DFT results

Q: What does LDA give for the (1 0 0) surface of Pd₂UGe₂ (space group I4/mmm) (4.1 Å film) (remark: not the ground state)?
A: The work function is 4.62 eV.

Q: What does WC give for the La<sub>6</sub>Co<sub>2</sub>N (010) surface (space group C2/m) (5.7 Å thin film)?
A: The work function is 1.60 eV.

Task: estimate the HSEsol result for a film with its surfaces parallel to the (001) planes of Co<sub>2</sub>Ni (slab thickness ca. 10 Å, Miller indices {100} referred to the underlying cubic lattice).
Answer: work function 4.61 eV

Q: What does BEEF-vdW give for the CaLa<sub>2</sub>Ir (11-20) surface (space group R-3m) (6.2 Å thin film)?
A: The work function is 3.01 eV.

Q: What does r²SCAN give for the CoPt<sub>3</sub> (110) surface (space group P4/mmm) (7.7 Å thin film)?
A: The work function is 5.31 eV.

Task: estimate the MS0 result for the Pd<sub>2</sub>NiTe<sub>4</sub> (110) surface (space group C2/m) (7.6 Å thin film).
Answer: work function 4.71 eV

Task: estimate the HSE06 result for the TiPtSi<sub>2</sub> (010) surface (space group Pmn2<sub>1</sub>) (5.6 Å thin film).
Answer: work function 4.24 eV

Task: estimate the HSE06 result for a film with its surfaces parallel to the (111) planes of VPd<sub>3</sub> (thickness of about 11 Å, with substitution of the outermost Pd by Pt) (remark: doubtful).
Answer: work function 5.05 eV

Task: estimate the HSE06 result for a (100) film of Co3PtPd2 (about 11 Å thick (on the ordered crystal's own axes), with Cu for the outermost Pd).
Answer: work function 3.99 eV

Task: estimate the HISS result for the Nb<sub>2</sub>Sn (001) surface (space group I4/mmm) (18.1 Å thin film).
Answer: work function 3.72 eV

Task: estimate the BEEF-vdW result for the (001) surface of VPd (space group P4/nmm) (5.9 Å film).
Answer: work function 5.02 eV

Q: What does optB88-vdW give for the (010) surface of TaMoN (space group Cm) (5.9 Å film) (remark: doubtful: the cells may differ in a second way, such as a distortion that only some of them made, so their differences needn't come from the stated change)?
A: The work function is 3.52 eV.

Q: What does BEEF-vdW give for the Ru<sub>3</sub>CoNiAl<sub>5</sub> (110) surface (space group P4mm) (4.2 Å thin film)?
A: The work function is 4.86 eV.

Q: What does r²SCAN give for the (11-20) surface of Sc2BiSe (space group R3m) (5.8 Å film)?
A: The work function is 3.80 eV.

Task: estimate the PBEsol result for the Ba<sub>2</sub>Pt<sub>2</sub>In (010) surface (space group C2/c) (6.2 Å thin film).
Answer: work function 2.52 eV

Q: What does HSE06 give for the Ni<sub>2</sub>Cu (001) surface (space group C2/c) (6.1 Å thin film) (remark: doubtful: the cells may be in different spin or electronic states, so their differences needn't come from the stated change)?
A: The work function is 4.31 eV.